{"compound": "Au1 S1 Te1 Y1", "space_group": "R-3m", "system": "at the lattice parameters of LaAuSTe", "method": "rVV10", "mean nearest-neighbour distance [Å]": 2.773, "mean distance d_avg of the 4 nearest atoms from the Y site [Å]": 2.835}
{"compound": "Sn2 V2 Y1", "space_group": "I4/mmm", "system": "at the lattice parameters of YV2Ge2", "method": "r2SCAN", "mean nearest-neighbour distance [Å]": 2.620, "mean distance d_avg of the 5 nearest atoms from the Sn site [Å]": 2.524}
{"compound": "N4 Ti1 V2 W1", "space_group": "P3m1", "system": "at the lattice parameters of TiTa2WN4", "method": "r2SCAN", "mean nearest-neighbour distance [Å]": 2.151, "mean distance d_avg of the 6 nearest atoms from the V site [Å]": 2.172}
{"compound": "Au1 Cu4 Hf1", "space_group": "F-43m", "system": "+2% (001) biaxial strain, out-of-plane dimension fixed", "method": "r2SCAN", "mean nearest-neighbour distance [Å]": 2.592, "minimum distance from Au to its nearest neighbors [Å]": 2.863, "longest Au bond length in the first coordination shell [Å]": 3.023}
{"compound": "2H-MoTe2", "system": "[1-100] axis strained by -1.5%, remaining dimensions unchanged", "method": "r2SCAN+rVV10", "mean nearest-neighbour distance [Å]": 2.709, "minimum distance from Te to its nearest neighbors [Å]": 2.709, "longest Te bond length in the first coordination shell [Å]": 2.718}
{"compound": "kesterite Ag2ZnSnTe4", "system": "+2.25% (001) biaxial strain, out-of-plane dimension fixed", "method": "r2SCAN", "mean nearest-neighbour distance [Å]": 2.745, "minimum distance from Te to its nearest neighbors [Å]": 2.690, "longest Te bond length in the first coordination shell [Å]": 2.852}
{"compound": "Sb2Se2Te", "space_group": "R-3m", "system": "-3% uniaxial strain along [0001], other dimensions held", "method": "rev-vdW-DF2", "mean nearest-neighbour distance [Å]": 2.896, "minimum distance from Sb to its nearest neighbors [Å]": 2.833, "longest Sb bond length in the first coordination shell [Å]": 3.150}
{"compound": "Ga3Al2P3As2", "space_group": "Imm2", "system": "on the lattice of In3Al2P3As2", "method": "r2SCAN", "mean nearest-neighbour distance [Å]": 2.504, "mean distance d_avg of the 4 nearest atoms from the Ga site [Å]": 2.523}
{"compound": "As1 Te2", "space_group": "C2/m", "system": "strained +1.5% in shear between [001] and [010]", "method": "r2SCAN", "mean nearest-neighbour distance [Å]": 2.683, "minimum distance from Te to its nearest neighbors [Å]": 2.612, "longest Te bond length in the first coordination shell [Å]": 3.252}
{"compound": "cinnabar (HgS)", "space_group": "P3221", "system": "strained +1.5% in shear between [0001] and [1-100]", "method": "HSE06+D3", "mean nearest-neighbour distance [Å]": 2.365, "minimum distance from S to its nearest neighbors [Å]": 2.362, "longest S bond length in the first coordination shell [Å]": 2.369}
{"compound": "2H-SnS2", "system": "strained +3.6% in shear between [0001] and [11-20]", "method": "r2SCAN+D3(BJ)", "mean nearest-neighbour distance [Å]": 2.563, "minimum distance from Sn to its nearest neighbors [Å]": 2.563, "longest Sn bond length in the first coordination shell [Å]": 2.574}
{"compound": "Ti3RuCN3", "space_group": "P4mm", "system": "on the lattice of Ti3NbCN3", "method": "r2SCAN", "mean nearest-neighbour distance [Å]": 2.065, "mean distance d_avg of the 6 nearest atoms from the Ru site [Å]": 2.171}
{"compound": "Te1 Tl2", "space_group": "C2/m", "system": "at the lattice parameters of In2Te", "method": "PBEsol", "mean nearest-neighbour distance [Å]": 3.105, "mean distance d_avg of the 6 nearest atoms from the Tl site [Å]": 3.211}
{"compound": "ZrBiSe", "space_group": "Immm", "system": "on the lattice of ZrSbSe", "method": "r2SCAN", "mean nearest-neighbour distance [Å]": 2.727, "mean distance d_avg of the 6 nearest atoms from the Bi site [Å]": 2.978}
{"compound": "La1 P2 Zn2", "space_group": "I4/mmm", "system": "at the lattice parameters of LaCu2P2", "method": "r2SCAN", "mean nearest-neighbour distance [Å]": 2.545, "mean distance d_avg of the 4 nearest atoms from the Zn site [Å]": 2.409}
{"compound": "Al1 F6 Ni1", "space_group": "R-3", "system": "at the lattice parameters of CrNiF6", "method": "r2SCAN", "mean nearest-neighbour distance [Å]": 1.828}
{"compound": "Ba1 Ni3 O4", "space_group": "Cmmm", "system": "at the lattice parameters of BaCu3O4", "method": "r2SCAN", "mean nearest-neighbour distance [Å]": 1.993, "mean distance d_avg of the 4 nearest atoms from the Ni site [Å]": 1.907}
{"compound": "rutile SnO2", "system": "strained +3% in shear between [100] and [001]", "method": "r2SCAN", "mean nearest-neighbour distance [Å]": 2.058, "minimum distance from Sn to its nearest neighbors [Å]": 2.058, "longest Sn bond length in the first coordination shell [Å]": 2.082}
{"compound": "chalcopyrite CuInS2", "space_group": "I-42d", "system": "-3% (100) biaxial strain, out-of-plane dimension fixed", "method": "r2SCAN", "mean nearest-neighbour distance [Å]": 2.304, "minimum distance from S to its nearest neighbors [Å]": 2.255, "longest S bond length in the first coordination shell [Å]": 2.452}
{"compound": "Al1 Ga1 Hg1 S3 Se1", "space_group": "P1", "system": "-3% (010) biaxial strain, out-of-plane dimension fixed", "method": "r2SCAN", "mean nearest-neighbour distance [Å]": 2.308, "minimum distance from Hg to its nearest neighbors [Å]": 2.533, "longest Hg bond length in the first coordination shell [Å]": 2.612}
{"compound": "ordered Ga0.5Al0.5N", "space_group": "P-4m2", "system": "+1.6% (001) biaxial strain, out-of-plane dimension fixed", "method": "r2SCAN", "mean nearest-neighbour distance [Å]": 1.933, "minimum distance from Ga to its nearest neighbors [Å]": 1.964, "longest Ga bond length in the first coordination shell [Å]": 1.970}
{"compound": "ordered RbIn0.5Ga0.5H2", "space_group": "Amm2", "system": "at the lattice parameters of K2InGaH4", "method": "r2SCAN", "mean nearest-neighbour distance [Å]": 1.985, "mean distance d_avg of the 6 nearest atoms from the Rb site [Å]": 2.810}
{"compound": "Al2 Cu2 Y1 Zr1", "space_group": "P-6m2", "system": "at the lattice parameters of YZrCu2Ga2", "method": "r2SCAN", "mean nearest-neighbour distance [Å]": 2.614, "mean distance d_avg of the 3 nearest atoms from the Al site [Å]": 2.447}
{"compound": "Ba1 O3 Ta1", "space_group": "Cmmm", "system": "at the lattice parameters of SrTaO3", "method": "r2SCAN", "mean nearest-neighbour distance [Å]": 2.180, "mean distance d_avg of the 12 nearest atoms from the Ba site [Å]": 2.848}
{"compound": "1T-HfSe2", "space_group": "P-3m1", "system": "+5.4% shear strain between [1-100] and [11-20]", "method": "r2SCAN+rVV10", "mean nearest-neighbour distance [Å]": 2.643, "minimum distance from Se to its nearest neighbors [Å]": 2.643, "longest Se bond length in the first coordination shell [Å]": 2.690}
{"compound": "Sr2PtO4", "space_group": "Cmmm", "system": "on the lattice of Ca2PtO4", "method": "r2SCAN", "mean nearest-neighbour distance [Å]": 2.126, "mean distance d_avg of the 6 nearest atoms from the Sr site [Å]": 2.353}
{"compound": "rock-salt PbSe", "space_group": "Fm-3m", "system": "strained +4.5% in shear between [110] and [001]", "method": "r2SCAN+rVV10", "mean nearest-neighbour distance [Å]": 3.070, "minimum distance from Se to its nearest neighbors [Å]": 3.070, "longest Se bond length in the first coordination shell [Å]": 3.071}
{"compound": "Al1 Bi1 O3", "space_group": "R3c", "system": "at the lattice parameters of InAlO3", "method": "r2SCAN", "mean nearest-neighbour distance [Å]": 1.927, "mean distance d_avg of the 6 nearest atoms from the Bi site [Å]": 2.380}
{"compound": "Br5 Li1 Sn2", "space_group": "P-1", "system": "at the lattice parameters of LiSn2Cl5", "method": "PBEsol", "mean nearest-neighbour distance [Å]": 2.652, "mean first-shell distance at the Br site [Å]": 2.804}
{"compound": "In1 K1 O2", "space_group": "P63/mmc", "system": "+2% (11-20) biaxial strain, out-of-plane dimension fixed", "method": "r2SCAN", "mean nearest-neighbour distance [Å]": 2.361, "minimum distance from K to its nearest neighbors [Å]": 2.757, "longest K bond length in the first coordination shell [Å]": 2.770}
{"compound": "La4CSeS2", "space_group": "P2/m", "system": "on the lattice of Y4CSeS2", "method": "r2SCAN", "mean nearest-neighbour distance [Å]": 2.688, "mean distance d_avg of the 6 nearest atoms from the La site [Å]": 2.757}
{"compound": "Mg2 Ti3", "space_group": "R-3m", "system": "-2.4% (0001) biaxial strain, out-of-plane dimension fixed", "method": "r2SCAN", "mean nearest-neighbour distance [Å]": 2.838, "minimum distance from Ti to its nearest neighbors [Å]": 2.829, "longest Ti bond length in the first coordination shell [Å]": 2.955}